Calculated properties

## SiH4* + F* → SiH3* + HF* on Mo3Si(110) (Si termination, precovered with 17.7 F per nm²), lateral cell area: 1.35 nm²
optB88-vdW//rev-vdW-DF2 results
remark: the same calculation in rev-vdW-DF2 missed its lab check on clean surfaces' barriers; the surface itself rearranges; it may split as it lands; the layer rearranges into a higher form than its reference, and a lower one may exist; only an estimate, as no saddle converged
activation barrier from the separately adsorbed reactants: 2.72 eV

## amorphous indium-zinc oxide (1:3 In:Zn), O atom (bonded to 1 In and 3 Zn; 3.25 Å from the defect) at an O vacancy (charge +2; the missing O was bonded to 1 In and 3 Zn; nearest metals Zn at 2.3 Å, Zn at 2.3 Å, Zn at 2.5 Å, In at 2.5 Å and Zn at 3.1 Å)
r²SCAN results
remark: such values missed their lab check; a learned potential made the glass; includes a lasting rearrangement of the glass
quadrupole coupling C_Q of ¹⁷O: 2.23 MHz
field-gradient asymmetry η: 0.84

## pristine Al(111), N atom (in C6H18N3Sn; bonded to 2 C and Sn, and to Al of the surface; one of 2 alike) of reacted Sn(NMe2)4 (split into C6H18N3Sn (on Al) and C2H6N (on Al)), at a coverage of 0.91/nm²
r2SCAN ΔSCF on r2SCAN+rVV10 geometries results
remark: its lab check passed, but had no case like this; other products may be lower
core-level N 1s binding energy (from the Fermi level, calibrated to one measured line): 398.07 eV

## zinc-blende GaAs (F-43m), Si on As's site next to Si on Ga's site, in its lowest form at each charge
r²SCAN results
relaxation volume (charge 0): -4.8 Å³
slope of the formation energy with tensile biaxial strain in the (001) plane (charge 0): 25 meV/%
slope of the formation energy with tensile strain under uniaxial stress along [110] (charge 0, minimum over orientations): 11 meV/%
slope of the formation energy with tensile strain under uniaxial stress along [110] (charge 0, maximum over orientations): 13 meV/%

## OH-terminated α-cristobalite SiO2(101) with 4.9 single Si-OH groups per nm², band of the Si-O stretch of OH bonded to Si (mixed with the bend of OH bonded to Si; the lower in wavenumber of 2 such; one mode per cell) at the reacting site after the step Hf-O-H* + SiH3(NiPr2) → Hf-O-SiH3* + HNiPr2 (earlier: HfCl4 binds at O-H and loses Cl as HCl, then H2O replaces the grafted group's Cl with OH, releasing HCl (three times)), A_cell = 1.6 nm²
PBEsol results
remark: the product may have lower forms
mean length of the stretching bonds: 1.621 Å

## single Pd adatom at a square-microfacet (A-type) step on the Ru(0001) surface
transition-state theory on RPBE with PBEsol's prefactor results
remark: the same calculation in r2SCAN+rVV10 missed its lab check on barriers
rate per path of descending the step by a hop (25 °C): 450 s⁻¹
rate per path of descending the step by a hop (100 °C): 39000 s⁻¹
rate per path of descending the step by a hop (250 °C): 6.5e+06 s⁻¹
rate per path of descending the step by a hop (400 °C): 1.1e+08 s⁻¹

## initially bare Si0.5Ge0.5(100)-p(2×2) with buckled dimers after adsorption of 8.2 Br per nm², removal of one surface atom as SiBr4(g), A = 1.23 nm² per surface cell
rev-vdW-DF2//r2SCAN+rVV10 results
remark: not checked against measurements; a rebuilt layer, which a real surface needn't reach; an upper bound; one random arrangement of the alloy
removal energy (at the easiest site found, with any ligands taken from the surface): 2.43 eV

## gas-phase abstraction Ru(acac)3 + CH3 → Ru(CH3C(O)CHC(CH2)O)(acac)2 + CH4, acac: acetylacetonate
r2SCAN-D4//ωB97X-D3(BJ) results
remark: the same calculation in ωB97M-V missed its lab check on activation energies
activation enthalpy at 298 K (from separated reactants, triplet path): 15.6 kJ/mol

## antipolar orthorhombic (Pbca) ZrO2 co-doped with 6.25 cat.% La and 6.25 cat.% Nb, epitaxially strained to the (001) plane of the polar phase at -2% biaxial strain, in its own lowest-energy orientation, single Zr28La2Nb2O64 SQS
r2SCAN+rVV10 results
mean Bader charge of La: 2.15 e
mean Bader charge of Zr: 2.69 e
mean Bader charge of Nb: 2.88 e
mean Bader charge of O: -1.33 e

## amorphous indium-gallium oxide (1:1 In:Ga), Ga atom (with a share of the trapped electrons; neighbours O at 1.87, 1.89 and 1.89 Å; nearest metal Ga at 2.40 Å; 3.89 Å from the defect) at interstitial H (charge -1; as a hydroxyl; nearest metals Ga at 2.6 Å, In at 2.6 Å, In at 2.6 Å, Ga at 3.1 Å and In at 3.2 Å)
r²SCAN results
remark: a learned potential made the glass; it may ionize in a larger cell; metals trap two of the electrons, and in HSE06 such forms are almost never as stable as charge +1; includes a lasting rearrangement of the glass
gain of s electrons in the atom's sphere (relative to the same atom without the defect): 0.11

## RuSi (Pm-3m, No. 221), In_{Ru} defect
optB86b-vdW on r2SCAN geometries results
remark: not checked against measurements; may not be converged with the cell's size
solution energy (against bulk In and bulk Ru): 5.16 eV

## Ir(100) with adsorbed CH3CO
rev-vdW-DF2 results
remark: this method missed its lab check
formation energy (against CH4(g), H2O(g) and H2(g)): 1.01 eV